Computed values

Crystal & System & Functional & Remark & Result \\
\hline
borophosphosilicate glass with a 3:2:14 molar ratio of boron to phosphorus to silicon (model composition Si$_{28}$B$_{6}$P$_{4}$O$_{75}$) & reaction P-O + HF → P-F + H-O of one molecule with one P-O bond, molecule still unreacted next to one typical bond of 1.57 Å, first shell of 4 O around the attacked P and 1 P + 1 Si around the departing O, whose bond angle is 134° & r²SCAN+rVV10 & the glass is a bond-switching model & Bader charge of the attacked P 3.79 e; Bader charge of the leaving O -1.59 e; Bader charge of the molecule's F -0.80 e; Bader charge of the transferred H 0.75 e \\
phosphosilicate glass (PSG) with P:Si = 1:8 (Si$_{32}$P$_{4}$O$_{74}$ model) & reaction P-O + NH3 → P-NH2 + H-O of one molecule with one P-O bond, transition state of the reaction at one 1.58 Å bond chosen for a low-energy saddle point, where the P under attack has 4 O neighbours and the leaving O has 2 P, its other bond lying at 132° to this one & r²SCAN+rVV10 & the glass is a bond-switching model & Bader charge of the attacked P 3.62 e; Bader charge of the leaving O -1.47 e; Bader charge of the molecule's N -1.44 e; Bader charge of the transferred H 0.53 e \\